HSE06+D3(BJ) run on Zr2TiSn2Se10 (P3m1), neutral Ti-on-Zr antisite (site 2 of 2), 45-atom cell, from the pure elements (remark: doubtful: it includes the strain energy of another functional's geometry) finished: defect formation enthalpy ΔHf = 1.11 eV
vdW-DF-cx run on LaZr4Se8 (R-3m), Br substituting for Se (3-fold site), 1 in 16 (remark: doubtful: it includes the strain energy of another functional's geometry) finished: ΔE_sub = -0.22 eV
MACE-MPA-0 (machine-learned potential) run on WTiSi2 (Pmn21) (remark: doubtful: it relaxed to a cell whose proportions differ from the given one's by over 8%) finished: volume = 14.4 A^3/atom
r2SCAN run on α-Cu3V2O8 (P-1), Fe substituting for Cu (5-fold site), 1 in 6 finished: total magnetization of the cell = 9 Bohr magnetons, max. atomic spin moment ms = 3.890 Bohr magnetons
PBEsol run on A-type yttria (P-3m1), Na-on-Y substitution, substituted fraction x = 1/18 finished: lattice parameter a = 3.649 angstrom, c-axis length = 5.791 angstrom, average distance from the dopant site to its 7 nearest neighbors = 2.555 angstrom, relative variation of the volume per atom = 0.807 %
WC run on Au8Ag3, (100) film, about 13 Å thick ({510} on the underlying cubic axes), with Cu for the outermost Au finished: electronic DOS in a window of about ±0.2 eV centered on the Fermi energy = 0.257 states/eV per atom
r2SCAN run on ZrTaO4 (P-1), Nb-on-Zr substitution, substituted fraction x = 1/6 finished: electronic DOS in a window of about ±0.4 eV centered on the Fermi energy = 0.238 states/eV per atom
HISS run on K3Na3Nb8P5O35 (R32), F-on-O substitution (site 6 of 7), substituted fraction x = 1/35 (remark: doubtful: the average over energy may be far from the value at the Fermi level itself, and can even change the other way) finished: electronic DOS in a window of about ±0.4 eV centered on the Fermi energy = 0.108 states/eV per atom
r2SCAN run on (001) CoAl12 surface (Im-3), film 7.4 angstroms in thickness finished: computed band gap Eg = 0.00 eV
r2SCAN run on BeZn3Te4 (I-42m) finished: enthalpy of formation = -0.53 eV atom⁻¹
r2SCAN run on W2PtPd3 (Pmm2) finished: electronic DOS in a window of about ±0.2 eV centered on the Fermi energy = 0.539 states/eV per atom
LDA run on (110) HgGeSb2 surface (I-42d), film 11.2 angstroms in thickness finished: IP = 4.59 eV
PBEsol run on W4Mo2C3 (Cm) finished: electronic DOS in a window of about ±0.2 eV centered on the Fermi energy = 0.588 states/eV per atom, arithmetic mean of the Voigt and Reuss shear moduli = 172.5 GPa, Young's modulus (Voigt–Reuss–Hill average) = 443.6 GPa, isotropic Poisson ratio (VRH) = 0.286, longitudinal wave velocity of the polycrystalline aggregate = 6.306 km s⁻¹, polycrystalline transverse sound velocity = 3.454 km s⁻¹
r2SCAN run on MgLu2TiO6 (P21/c), Sc substituting for Ti, 1 in 4 finished: ΔE_sub = 2.37 eV
HSE06 run on Ba3ScPb2O9 (P-3m1), neutral Ba vacancy (site 2 of 2), 30-atom cell finished: electronic DOS in a window of about ±0.4 eV centered on the Fermi energy = 0.663 states/eV per atom
TASK run on SrGeTeO6 (P312) finished: computed lowest direct bandgap = 5.217 eV
r2SCAN+D3(BJ)-ATM run on Y5Ga2Ge2 (Cm) finished: volume = 24.0 A^3/atom
optB86b-vdW run on SrPd4Si4 (I4/m) finished: electronic DOS in a window of about ±0.2 eV centered on the Fermi energy = 0.238 states/eV per atom
MS-B86bl run on CdZnS2 (Pmn2_1) finished: computed lowest direct bandgap = 1.877 eV
r2SCAN run on Ru4CoIr7 (C2) finished: average distance from Co to its 12 nearest neighbors = 2.666 angstrom, average distance from Ir to its 12 nearest neighbors = 2.687 angstrom
SevenNet-l3i5 (machine-learned potential) run on Fe5Co6Ga (Immm) finished: enthalpy of formation = -0.13 eV atom⁻¹
rVV10 run on molybdenite (molybdenum disulphide) (P6_3/mmc), Er-on-Mo substitution, substituted fraction x = 1/8 (remark: doubtful) finished: total magnetization of the cell = 0.938 Bohr magnetons, max. atomic spin moment ms = 2.741 Bohr magnetons
rev-vdW-DF2 run on Tl2SnF2Br2Cl2 (C2/m) finished: volume = 26.3 A^3/atom
HSE03 run on (110) Zr3ZnO surface (Cmcm), film 12.9 angstroms in thickness (remark: doubtful: it includes the strain energy of another functional's geometry) finished: surface formation energy = 1.90 J m-2
HSE06 run on (110) L21 TaNi2Al surface, film 12.6 angstroms in thickness finished: computed band gap Eg = 0.00 eV [experiment: bulk TaNi2Al (Heusler, Fm-3m): band gap = 0 eV (a metal, no gap)]
PET-OMat-S+D3(BJ) (machine-learned potential) run on SrCaNI (R-3m), (11-20) surface, 9.6 Å film finished: surface formation energy = 0.74 J m-2
evGW0@r2SCAN run on Zr3TiS8 (R-3m) finished: computed band gap Eg = 1.75 eV
WC run on (110) half-Heusler lithium magnesium nitride surface, film 7.0 angstroms in thickness finished: IP = 3.52 eV
SG4 run on AgNiS2 (P6_3/mmc) finished: electronic DOS in a window of about ±0.2 eV centered on the Fermi energy = 0.641 states/eV per atom
PBEsol run on TlMnCl3 (thallium manganese chloride) (Pnma), (001) slab, film 21.7 angstroms in thickness finished: IP = 5.31 eV
r2SCAN run on Ni2GaO4 (I4_1/amd), Al-on-Ga substitution, substituted fraction x = 1/4 finished: lattice parameter a = 5.778 angstrom, c-axis length = 8.156 angstrom, average distance from the dopant site to its 4 nearest neighbors = 1.801 angstrom, relative variation of the volume per atom = -0.899 %
GAM run on Zr2Sn (I4/mmm), neutral Zr interstitial, 27-atom cell, Sn-rich (remark: doubtful: it includes the strain energy of another functional's geometry) finished: defect formation enthalpy ΔHf = 7.09 eV